Simulation summary

- InGaO3 [R3c], -1.5% biaxial strain in the (11-20) plane: DFT (PBE) lattice strain perpendicular to the (11-20) planes 1.178 %
- MoB2 [P63/mmc], +3% biaxial strain in the (11-20) plane: DFT (PBEsol) lattice strain perpendicular to the (11-20) planes -1.450 %
- dihafnium sulfide (Hf₂S) [P6₃/mmc], +1% biaxial strain in the (11-20) plane: DFT (PBE) lattice strain perpendicular to the (11-20) planes -0.842 %
- HgZnSeTe [P3m1], +1.5% biaxial strain in the (11-20) plane: DFT (PBEsol) lattice strain perpendicular to the (11-20) planes -1.395 %